Computed values

| formula | space group | system | theory | result |
|---|---|---|---|---|
| CoAl | P63/mmc | spins alternating (11-20) planes | GGA-PBEsol | D(E) averaged from about 0.4 eV below to about 0.4 eV above E_F 0.992 states/eV per atom; max. atomic spin moment m_s 0.000 μ_B; energy difference ΔE relative to the calculation started from ferromagnetic (FM) order 7.00 meV per Co atom |
| ordered W0.5Mo0.5Al5 | No. 149 | at 8 GPa | LDA | D(E) averaged from about 0.4 eV below to about 0.4 eV above E_F 0.170 states/eV per atom |